Computed values

SevenNet-l3i5 (machine-learned potential) gives FeNiP [P-62m, no. 189] (+3.6% shear strain between [11-20] and [0001]) (remark: without LO-TO splitting) a top zone-centre optical mode of 415 cm⁻¹. DFT-r2SCAN gives AgCuNb3 [I4mm, no. 107] a D(E) averaged from about 0.4 eV below to about 0.4 eV above EF of 0.585 states/eV per atom, a highest Γ-point phonon frequency of the simulation cell of 248.3 cm⁻¹ and a mixing energy relative to Nb3Cu2 and Nb3Ag2 in the I4/mmm structure of 12.23 meV/atom.